At the r2SCAN + one-dimensional multiphonon theory with HSE06 coupling level, the O$_{As}$-H$_{i}$ associate in zinc-blende gallium arsenide (space group F$\bar{4}$3m) (net spin 1 μB at charge +1 and 0 μB at charge 0, in a metastable form at charge 0) (remark: one charge is never the lowest (negative U); it has rearranged away from the named sites; one vibration describes it poorly; from an extrapolated curve; such values missed their lab check badly, and real capture can be far faster) shows a hole capture cross-section σ$_p$ at 300 K via direct multiphonon emission, defect charge q = 0 before capture of 5e-17 cm².
According to HISS + one-dimensional multiphonon theory with HSE06 coupling, the Mg$_{Si}$-Ti$_{Si}$ associate in 4H-silicon carbide (space group P6$_3$mc) (on the quasi-cubic site of Si and the quasi-cubic site of Si, net spin 2 μB at charge 0 and 1 μB at charge -1) (remark: the spin is unsure; from an extrapolated curve; near or past the s-wave limit, so it only shows fast capture; depends on where the coupling is taken; such values missed their lab check badly, and real capture can be far faster) has a hole capture cross-section σ$_p$ at 300 K via direct multiphonon emission, defect charge q = -1 before capture of 2e-14 cm².
At the r2SCAN + one-dimensional multiphonon theory with HSE06 coupling level, Sc on Hf's site next to a vacancy of O in HfZrO4 (space group Pc) (on the O site with 2 Hf + 1 Zr neighbours at a mean 2.11 Å, net spin 1 μB at charge 0 and 0 μB at charge -1, in a metastable form at charge -1) (remark: depends on where the coupling is taken; such values missed their lab check badly, and real capture can be far faster) shows an electron capture cross section by direct multiphonon emission at 300 K for the defect in charge state 0 of 2e-14 cm².
At the DD-r2SCAN + one-dimensional multiphonon theory with HSE06 coupling level, P on O's site in wurtzite ZnO (space group P63mc) (net spin 1 μB at charge +2 and 0 μB at charge +1) (remark: one charge is never the lowest (negative U); other routes probably dominate; such values missed their lab check badly, and real capture can be far faster) shows an electron capture cross section by direct multiphonon emission at 300 K for the defect in charge state +2 of 1.9e-18 cm².
According to HISS + one-dimensional multiphonon theory with HSE06 coupling, the point defect Fe$_{Sn}$ in rutile tin dioxide (space group P4$_2$/mnm) (net spin 3 μB at charge +1 and 4 μB at charge 0) (remark: a lower electronic state was found; other routes probably dominate; such values missed their lab check badly, and real capture can be far faster) has a hole capture cross-section σ$_p$ at 300 K via direct multiphonon emission, defect charge q = 0 before capture of 1.6e-17 cm².
According to r2SCAN + one-dimensional multiphonon theory with HSE06 coupling, the S$_{O}$-V$_{Ga}$ associate in monoclinic gallium(III) oxide (on the Ga site with 4 O neighbours at a mean 1.84 Å and the O site with 3 Ga neighbours at a mean 1.87 Å, net spin 1 μB at charge +2 and 0 μB at charge +1, in a metastable form at charge +1) (remark: it has rearranged away from the named sites; one charge is never the lowest (negative U); the same atoms are lower as another defect; the host also self-traps holes; from an extrapolated curve; the repulsion is overstated; such values missed their lab check badly, and real capture can be far faster) has a hole capture cross-section σ$_p$ at 300 K via direct multiphonon emission, defect charge q = +1 before capture of 7.2e-21 cm².
At the HISS + one-dimensional multiphonon theory with HSE06 coupling level, the Sb$_{Si}$-Si$_{i}$ associate in diamond cubic silicon (space group Fd$\bar{3}$m) (net spin 1 μB at charge 0 and 0 μB at charge -1) (remark: it has rearranged away from the named sites; other routes probably dominate; such values missed their lab check badly, and real capture can be far faster) shows an electron capture cross section by direct multiphonon emission at 300 K for the defect in charge state 0 of 7.8e-22 cm².